First-principles data

compound; space group; case; observed; theory; remark; result
PbSi3C2Ge2; R3m; -; -; DFT-LDA; -; volume per atom 16.1 A^3/atom
ZnGeO3; R3m; -; -; PBE+D3(BJ); -; density of electronic states g(E) within roughly 0.2 eV on either side of the Fermi level 0.152 states/eV per atom
Ge1 Si4 Sn1; P3m1, trigonal; +1.5% uniaxial strain along [1-100], other dimensions held; -; GGA-PBE; -; "mean NN distance 2.432 Å; minimum distance from Sn to its nearest neighbors 2.544 Å; maximum first-shell Sn–neighbour separation r_max 2.631 Å"
K1 La1 O6 Ru2; I4̄2m, tetragonal; +1.5% biaxial strain in the (001) plane; -; GGA-PBEsol; doubtful; volume per atom 11.9 A^3/atom
In3 Lu1; Pm3̄m, cubic; -; Debye temperature = 151 K (AuCu3 type, single crystal, Bloch-Grüneisen fit to resistivity); PET-OMAD-S (machine-learned potential); -; "polycrystalline longitudinal sound velocity 3.095 km s⁻¹; transverse wave speed cT in a polycrystalline solid 1.462 km s⁻¹; Debye temperature from elastic wave velocities 171.7 K"
Mo1 S2 Se2 Ta1; P3m1, trigonal; -; -; PBE+D3(BJ); -; DOS(EF) 0.494 states/eV per atom
K2Sb2Al2O7; P-3m1; -; -; r2SCAN+D3(BJ)-ATM; -; "lowest optical-branch frequency at the BZ center (negative for an imaginary mode) 49.00 cm⁻¹; direction-averaged optical dielectric constant 3.042; directionally averaged long-wavelength refractive index 1.744; birefringence Δn (ne − no) -0.107"
S1 Se1 Zr1; P3m1, trigonal; -; -; rev-vdW-DF2; -; volume per atom 24.0 A^3/atom
Ge1 Si1; P6₃/mmc, hexagonal; -; -; GFN1-xTB (tight binding); -; "density of electronic states g(E) within roughly 0.2 eV on either side of the Fermi level 0.469 states/eV per atom; average Fermi velocity 6.433 10⁵ m/s; ΔE relative to I4̄m2 -53.01 meV per atom"
C2 Ge1 Si1; P3m1, trigonal; +3.6% biaxial strain in the (11-20) plane, other dimensions held; -; GGA-PBEsol; -; avg. in-plane stress (+ = tension) 16.55 GPa
Ru3 Ta1 W4; P4/mmm, tetragonal; -; -; GGA-PBEsol; -; density of electronic states g(E) within roughly 0.2 eV on either side of the Fermi level 0.884 states/eV per atom
Mg1 O2 Zn1; P3m1, trigonal; -; -; rigid-ion Morse (force field); without LO-TO splitting; highest optical phonon frequency at Γ 637 cm⁻¹